Simulation summary

Compound & Case & Method & Remark & Result \\
\hline
thermal ALD of NiSi on Ni/Si-terminated NiSi(111) from NiCp2, then SiH3Cl & doses: 10 Pa for 2 s then 100 Pa for 10 s, with 5 s purges & a mean-field microkinetic model on rev-vdW-DF2 (worse than guessing on published processes) & this model missed its lab check; the model has no sink for the precursor's carbon, so any that stays limits growth; no growth of NiSi, with solid SiC favoured; that may be false, as this functional puts deposition too far uphill & net growth per cycle of nickel at a deposition temperature of 400 °C 0.00 atoms/nm²; net growth per cycle of silicon at a deposition temperature of 400 °C 0.00 atoms/nm² \\
thermal ALD of NiSi2 on Si-terminated NiSi2(111) from NiCl2, then SiCl4, then H2 & doses: 10 Pa for 2 s then 100 Pa for 10 s then 100 Pa for 10 s, with 5 s purges & a mean-field microkinetic model on rev-vdW-DF2 (worse than guessing on published processes) & this model missed its lab check; growth from the precursor alone may be false; some by-products' volatility is assumed; saturation is unsure, as dense layers rebuild the surface; no growth of NiSi2; that may be false, as this functional puts deposition too far uphill; growth may be false, as a reactant would probably just condense & net growth per cycle of nickel at a deposition temperature of 100 °C 0.00 atoms/nm²; net growth per cycle of silicon at a deposition temperature of 100 °C 0.00 atoms/nm² \\